First-principles data

c-Si, (311) surface, H-terminated 9.8 Å slab by PBEsol -> surface energy γ relative to the bulk crystal and gas-phase H2 0.348 J/m^2
diamond-cubic Ge, (001) surface, H-terminated 14.4 Å slab by rSCAN (remark: doubtful: it includes the strain energy of another functional's geometry) -> surface energy γ relative to the bulk crystal and gas-phase H2 0.566 J/m^2
4H-SiC [P63mc], (10-10) surface, H-terminated 8.0 Å slab by BLYP (remark: doubtful: it includes the strain energy of another functional's geometry) -> surface energy γ relative to the bulk crystal and gas-phase H2 -0.221 J/m^2
zinc-blende SiGe, (110) surface, H-terminated 5.9 Å slab by PW91 (remark: doubtful: it includes the strain energy of another functional's geometry) -> surface energy γ relative to the bulk crystal and gas-phase H2 0.201 J/m^2
SnGe [R-3m], (0001) surface, H-terminated 21.2 Å slab by PW91 (remark: doubtful: it includes the strain energy of another functional's geometry) -> surface energy γ relative to the bulk crystal and gas-phase H2 0.428 J/m^2